Calculated properties

## W2MoPd3Si3 (I4mm), on the lattice of W2MoGe3Si3
MS2 results
calculated band gap: 0.00 eV

## PbSnSeTe (P4/mmm, No. 123), (001) plane strained biaxially by +3.6%
DFT (LDA) results
calculated band gap: 0.00 eV

## In2PCl (Pmn21, No. 31)
DFT-PBE results
energy of formation: -0.40 eV per atom

## K2NiCrF7 (Imma, No. 74)
PBE+U results
volume: 14.9 Å³ per atom

## Rb2KFe2O4 (Cmcm)
DFT (r2SCAN) results
calculated gap between filled and empty bands at the mesh's k-points, which can be wider than the band gap (0 if under 0.1 eV): 0.62 eV

## Fe2PtNi (P2/m, No. 10)
DFT-PBEsol results
density of states within about 0.2 eV of the Fermi level: 0.889 states/eV per atom
mean Fermi velocity: 3.102 10⁵ m/s
spin polarisation near the Fermi level: -56.21 %
largest spin moment on one atom: 2.849 μB

## Li2TeO3 (C2/c, No. 15), (001) plane strained biaxially by -3.6%
DFT (LDA) results
calculated band gap: 3.15 eV

## BaPbHf2O6 (P4/mmm, No. 123)
DFT (r2SCAN) results
lattice constant a: 4.142 Å
lattice constant c: 8.279 Å
density: 9.324 g/cm³
mean distance to the nearest neighbour: 2.237 Å
shortest distance from O to its first shell of neighbours: 2.048 Å
longest distance from O to its first shell of neighbours: 2.091 Å

## antiperovskite Co3SnC, (001) plane strained biaxially by -1.2%
DFT-PBEsol results
net moment: 0.29 μB per atom

## CoNiGe2 (Pmc21, No. 26), (100) plane strained biaxially by +0.75%
DFT-PBE results
longest distance from Co to its first shell of neighbours: 2.890 Å
strain normal to the (100) plane: -1.187 %

## MnClI, 2D slab
DFT-PBE results
remark: not the ground state
net moment: 1.67 μB per atom

## TaVIr2 (P4/mmm)
DFT-PBEsol results
density of states within about 0.2 eV of the Fermi level: 0.868 states/eV per atom
mean Fermi velocity: 4.314 10⁵ m/s